AM05 predicts that the (110) facet of tetragonal Sc-Ru-Ag compound Sc₃RuAg₂ (space group No. 123) (6.9 Å thick film) has a computed band gap of 0.00 eV.
MGGAC predicts that the (010) facet of orthorhombic Ag₂SbS₃ (space group No. 44) (11.8 Å thick film) (remark: doubtful: the cell's symmetry or starting geometry may have kept it from a lower structure) has a computed band gap of 0.00 eV.
r²SCAN predicts that the (11-20) facet of rhombohedral magnesium bismuth nitride Mg₂BiN (space group No. 166) (6.6 Å thick film) has a computed band gap of 0.23 eV.
DFT-LDA gives tetragonal Cd₂SeTe (space group No. 122) a computed band gap of 0.26 eV.
HSEsol gives the (110) facet of cubic Dy-Al compound DyAl (space group No. 221) (5.0 Å thick film) a computed band gap of 0.00 eV.
HSE gives the (101) facet of tetragonal iridium gold silicide Ir₂AuSi₂ (space group No. 139) (3.5 Å thick film) a computed band gap of 0.00 eV.
r²SCAN predicts that triclinic indium gallium sulfide InGa₃S₆ (space group No. 1) has a computed band gap of 2.28 eV.
SG4 gives a slab cut parallel to the (101) plane of Nb-Co compound Nb₂Co (film thickness ~10 Å) a computed band gap of 0.00 eV.
r²SCAN gives rhombohedral AlGa₃P₃Sb (space group No. 160) a computed band gap of 0.17 eV.
HSE gives the (001) facet of cubic niobium gallium carbide Nb₃Ga₂C (space group No. 213) (3.5 Å thick film) a computed band gap of 0.00 eV.
HSE gives the (110) facet of tetragonal Au-Ag-Cu compound Au₃AgCu₂ (space group No. 123) (8.0 Å thick film) a computed band gap of 0.00 eV.
HSE03 predicts that tetragonal hafnium tantalum carbide HfTaC₂ (space group No. 129) has a computed band gap of 0.00 eV.
GGA-PBEsol predicts that the (010) facet of monoclinic manganese gallate (space group No. 12) (7.5 Å thick film) (remark: not the ground state) has a computed band gap of 0.16 eV.
DFT-LDA predicts that cubic zinc cadmium telluride ZnCd₃Te₄ (space group No. 215) has a computed band gap of 0.55 eV.
rVV10 gives the (111) facet of cubic barium osmium hydride Ba₂OsH₆ (space group No. 225) (18.4 Å thick film) a computed band gap of 1.45 eV.
HSE gives the (110) facet of chalcopyrite-ordered GaInAs₂ (8.3 Å thick film) a computed band gap of 1.67 eV. When Ga0.5In0.5As (alloy, F-43m) is measured, the band gap is 0.72 eV (polycrystal, 300 K, direct, n = 5e16 to 2.5e18 cm-3, photoconductivity).